Computed values

According to PBE0-D3(BJ)/SMD//B3LYP-D4, the aqueous cleavage of the Si-N bond of Si(NH2)3-NH2 (a cluster model of silicon nitride) by HF2⁻ (6 further explicit waters, etchant at 1 mol/L, associative path) (remark: this method missed its lab check; the change with temperature is unreliable; ωB97M-V's Si-N barriers are far below those from measured etch rates) has a log10 of the Eyring rate per bond in s⁻¹ (80 °C, 1 mol/L of etchant) of 8.7.
At the r2SCAN-D4/SMD//B3LYP-D4 level, the breaking of the Si-N bond by HF2⁻(aq) in SiN_x modeled as the cluster SiF3-NHSiF3 (associative pathway, 3 additional explicit waters, etchant concentration 1 mol/L) (remark: this method missed its lab check; the change with temperature is unreliable; ωB97M-V's Si-N barriers are far below those from measured etch rates) shows a log10 of the Eyring rate per bond in s⁻¹ (80 °C, 1 mol/L of etchant) of 7.5.
At the ωB97M-V/C-PCM//B3LYP-D4 level, the aqueous cleavage of the Si-N bond of Si(OH)3-N(CH3)SiH3 (a cluster model of SiCN) by water (helped by H3PO4) (3 further explicit waters, etchant at 1 mol/L, associative path) (remark: this method missed its lab check; the change with temperature is unreliable; another of the molecules may react from a side branch more easily; ωB97M-V's Si-N barriers are far below those from measured etch rates) shows a log10 of the Eyring rate per bond in s⁻¹ (80 °C, 1 mol/L of etchant) of 6.2 and a log10 of the Eyring rate per bond in s⁻¹ (160 °C, 1 mol/L of etchant) of 5.5.
At the r2SCAN-D4/SMD//B3LYP-D4 level, germanium-silicon bond oxidation by an aqueous etchant of H2O2 plus NH3 in the GeH(SiH3)(OH)-SiH3 cluster used to model SiGe (+3 explicit H2O, [preassociated etchant] = 1 M, stepwise oxidation) (remark: this method missed its lab check; the change with temperature is unreliable; ωB97M-V's barriers for Ge and SiGe are far above those from measured etch rates) shows a log10 of the Eyring rate per bond in s⁻¹ (80 °C, 1 mol/L of preassociated etchant) of 4.5.
At the r2SCAN-D4/SMD//B3LYP-D4 level, the breaking of the silicon-silicon bond in SiH2(SiH3)-SiH3 (a molecular model of silicon) by the HF2⁻ ion in water (associative pathway, 6 additional explicit waters, etchant concentration 1 mol/L) (remark: this method missed its lab check; the change with temperature is unreliable; rough, as its top isn't a saddle) shows a log10 of the Eyring rate per bond in s⁻¹ (80 °C, 1 mol/L of etchant) of -6.1.
According to LC-ωPBE-D3(BJ)/SMD//B3LYP-D4, the aqueous cleavage of the Hf-O bond of Hf(OH)3-OAl(OH)2(H2O) (a cluster model of doped or mixed HfO2) by H2O2 (keeping its O-O bond) (3 further explicit waters, etchant at 1 mol/L, a path on which the metal first binds the new group) (remark: this method missed its lab check; the change with temperature is unreliable; the metal has fewer neighbors than in many solids, so may react far more easily than its film; the metal may hold too few waters; ωB97M-V's barriers on metals are below measured ones; forms with a further bridge, which can be much lower, were left out) has a log10 of the Eyring rate per bond in s⁻¹ (80 °C, 1 mol/L of etchant) of 5.8.
According to LC-ωPBE-D3(BJ)/SMD//B3LYP-D4, the aqueous oxidation of the Si-Sb bond of Si(OH)3-SbH2 (a cluster model of antimony-doped silicon) by peracetic acid (3 further explicit waters, etchant at 1 mol/L, one-step oxidation) (remark: this method missed its lab check; the change with temperature is unreliable) has a log10 of the Eyring rate per bond in s⁻¹ (80 °C, 1 mol/L of etchant) of -0.3.
At the LC-ωPBE-D3(BJ)/SMD//B3LYP-D4 level, water-induced Si–Ge bond scission in aqueous Si(GeH3)(OH)2-GeH3 (a molecular model of SiGe) (in neat water with 3 additional explicit waters, associative route) (remark: this method missed its lab check; ωB97M-V's barriers for Ge and SiGe are far above those from measured etch rates) shows a log10 of the Eyring rate per bond in s⁻¹ (25 °C, in pure water) of -2.2.
At the r2SCAN-D4/SMD//B3LYP-D4 level, HF-assisted hydrolysis of the Si–O bond in the SiO2 cluster model SiF3-OSiH3 in aqueous solution (associative pathway, 3 additional explicit waters, etchant concentration 1 mol/L) (remark: this method missed its lab check; the change with temperature is unreliable; another of the molecules may react from a side branch more easily) shows a log10 of the Eyring rate per bond in s⁻¹ (80 °C, 1 mol/L of etchant) of 6.1.
At the ωB97M-V/C-PCM//B3LYP-D4 level, the aqueous cleavage of the W-O bond of WO2(OH)-OWO2OH (a cluster model of WO3) by acid hydrolysis with H3O⁺ (4 further explicit waters, etchant at 1 mol/L, hydrolysis) (remark: this method missed its lab check; the change with temperature is unreliable; the vibrations don't confirm a saddle; the metal has fewer neighbors than in many solids, so may react far more easily than its film; the metal may hold too few waters; ωB97M-V's barriers on metals are below measured ones; forms with a further bridge, which can be much lower, were left out) shows a log10 of the Eyring rate per bond in s⁻¹ (80 °C, 1 mol/L of etchant) of 5.3 and a log10 of the Eyring rate per bond in s⁻¹ (160 °C, 1 mol/L of etchant) of 6.7.
At the PBE0-D3(BJ)/SMD//B3LYP-D4 level, the aqueous oxidation of the Si-Si bond of SiH-Si under the dimer of a nine-atom cage cut from Si(100) and capped with H (a cluster model of silicon) by peracetic acid (3 more waters included explicitly, 1 mol dm⁻³ etchant, oxidation proceeds stepwise) (remark: this method missed its lab check; the change with temperature is unreliable) shows a log10 of the Eyring rate per bond in s⁻¹ (80 °C, 1 mol/L of etchant) of -2.8.
At the PBE0-D3(BJ)/SMD//B3LYP-D4 level, Si–Ge bond cleavage in Si(GeH3)(OH)2-GeH3 (a cluster model of SiGe) by F⁻ in aqueous solution (no added explicit water, 1 mol L⁻¹ etchant, associative reaction path) (remark: this method missed its lab check; the change with temperature is unreliable; with so few waters the barrier may be far off; ωB97M-V's barriers for Ge and SiGe are far above those from measured etch rates) shows a log10 of the Eyring rate per bond in s⁻¹ (80 °C, 1 mol/L of etchant) of 8.6.